Calculated properties

Compound, Space group, System, Theory, Remark, Result
triclinic Ca3InSn3, "P-1, no. 2", -, r2SCAN+rVV10, -, mass density 4.84 g/cc; formation energy with respect to competing phases 32 meV atom⁻¹; atomisation energy per atom 3.47 eV/atom; electronic DOS g(E_F) 0.39 per eV per atom
hexagonal Sc3Mo2Ge3, "P63/mcm, no. 193", -, r²SCAN, -, mass density 6.45 g/cc; formation energy with respect to competing phases 18 meV atom⁻¹; atomisation energy per atom 5.04 eV/atom; electronic DOS g(E_F) 0.49 per eV per atom
tetragonal HoTiGe(001) surface, "P4/nmm, no. 129", -, r²SCAN, -, surface formation energy 0.83 J/m2
LiZr16As15, Im-3m, -, r²SCAN, -, B_0 119 GPa
hexagonal Mg2Ga(11-22) surface, "P-62c, no. 190", -, the study of adsorption in HSE06 (starting from r2SCAN's structures), -, Cl adsorption energy (HSE06) -2.20 eV
rhombohedral MgTiMo(PO4)3, "R3c, no. 161", -, r2SCAN+U, -, average volume per atom 12.5 Å^3/atom
monoclinic AgZnGaS3, "Cm, no. 8", -, G0W0@r2SCAN, -, calculated E_g (G0W0) 2.15 eV
Bi3SbTe6, P21/m, -, evGW0 from r2SCAN, -, minimum direct band gap (evGW0) 1.10 eV
1T'-TaTe2, -, -, r2SCAN+D4, -, energy cost of exfoliation per unit area (ΔE_exf) 21.95 meV Å⁻²
cubic Cu7Si, "Fm-3m, no. 225", interstitial fluorine atom (F_i), r²SCAN, "sensitive to the k-mesh, with the framework broken", binding energy for single-F insertion 0.08 eV
tetragonal Hf3Si(201) surface, "P42/n, no. 86", -, r²SCAN, -, WF 3.65 eV
trigonal MnGe2I6, "P-31m, no. 162", "scheme: MBD-FI, parts: layers", HSE06+MBD-FI (on r2SCAN+U+rVV10's structures), -, exfoliation energy at the HSE06+MBD-FI level 9.27 meV Å⁻²
NaCuTe, P4/nmm, -, r2SCAN+rVV10, -, mass density 5.37 g/cc; formation energy with respect to competing phases 30 meV atom⁻¹; atomisation energy per atom 3.16 eV/atom
Wadsley–Roth Nb12WO33, -, manganese-for-niobium substitution (MnNb), "r2SCAN, against HSE06's band edges", -, position of the defect's donor level below E_CBM 2.74 eV; defect acceptor level above the valence band edge 1.53 eV; depth ΔE of the deepest defect level from the closer of E_c and E_v 1.53 eV; defect PL peak position 0.99 eV; defect capture barrier E_b (classical) 0.27 eV
NaTmW2O8, P2/c, -, r²SCAN, 4f levels left out, calculated E_gap 3.80 eV
chalcopyrite LiGaTe2, -, -, "an optimally tuned hybrid (PBE-based, with a spin-orbit correction)", -, calculated lowest direct band gap minus fundamental band gap from the optimally tuned hybrid 0.42 eV
orthorhombic Ni2Ir, "Cmcm, no. 63", -, GGA-PBEsol, -, E_f 0.01 eV/atom
tetragonal Sc5Se4(100) surface, "I4/m, no. 87", -, r²SCAN, -, surface formation energy 0.70 J/m2
tetragonal AgZn2GaS4(101) surface, "I-42m, no. 121", -, r²SCAN, -, surface formation energy 0.56 J/m2
triclinic Y8MnAl7O24, "P-1, no. 2", -, r2SCAN0, the magnetic order is undecided, total magnetic moment per atom 0.10 μ_B/atom
orthorhombic ZrTiIr, "Pnma, no. 62", -, r²SCAN, -, B_0 163 GPa
Nd3TaO7, Cmcm, -, r²SCAN, -, E_f -3.58 eV/atom
orthorhombic HfMoGe, "Pnma, no. 62", -, r²SCAN, -, average volume per atom 17.1 Å^3/atom
BaPt, P63/mmc, (10-10) surface, RPBE, -, ΔE_H (RPBE) -0.28 eV; ΔE_S (RPBE) -1.54 eV; difference in energy of adsorption (H minus S) at the GGA-RPBE level 1.26 eV